| crystal | symmetry | case | method | defect formation enthalpy ΔH_f [eV] |
|---|---|---|---|---|
| Hf8C5N3 | R-3m, #166 | neutral hafnium vacancy (next to 4 C and 2 N), relative to the pure elements, supercell of 32 atoms | MACE-MPA-0 (machine-learned potential) | 6.10 |